Simulation summary

Within r2SCAN, olivine-type Mg2SnSe4 is found to have a lattice thermal conductivity in its best direction at 300 K by the Boltzmann equation in r2SCAN of 2.39 W/(m K).